* RuIr [R-3m], Ni substituting for Ru, 1 in 16: PBEsol substitution energy 0.23 eV
* CuAlSi2O6 [C2/c], germanium replacing aluminum (Ge_Al), 1 out of 4: AM05 (remark: doubtful: it includes the strain energy of another functional's geometry) substitution energy 5.42 eV
* CuBrI [P-4m2], tellurium replacing bromine (Te_Br), 1 out of 8: PBE+D3(BJ) substitution energy 1.08 eV
* ordered Cd0.4Zn0.6O [R3m], aluminum replacing zinc (Al_Zn) (site 1 of 3), 1 out of 9: PBE substitution energy -3.32 eV